Computed values

the reaction Ru(EtCp)(dmpd)* → Ru(cyclo[C(CHCH3)CHCHCHCH])(dmpd)* + H* on Ru(0001) (dmpd: 2,4-dimethylpentadienyl) was studied in harmonic transition-state theory on optB88-vdW//rev-vdW-DF2 (remark: the same calculation in rev-vdW-DF2 missed its lab check on barriers; an adsorbed state has a lower form, perhaps behind a barrier), where its log10 of the forward rate constant in s⁻¹ (200 °C) equals 8.9, its log10 of the forward rate constant in s⁻¹ (300 °C) equals 9.5 and its log10 of the forward rate constant in s⁻¹ (400 °C) equals 10.0.